Computed values

Q: What does r2SCAN+rVV10 give for the reaction O-H* + HfCl4 → O-HfCl3* + HCl at a full inhibitor layer of (dimethylamino)trimethylsilane (bound by SiMe3(NMe2) → SiC3H9* + C2H6N*; 0.7 per nm²) on amorphous SiO2 dried to 1.4 free OH per nm², with strained Si atoms exposed (surface cell area 1.45 nm²) (remark: one patch of a glass that a learned potential made; the slab has a lower form)?
A: The reacting H-Cl distance at the transition state is 1.43 Å, the reacting Hf-O distance at the transition state is 2.04 Å, the reacting O-H distance at the transition state is 1.40 Å and the reacting Hf-Cl distance at the transition state is 2.70 Å.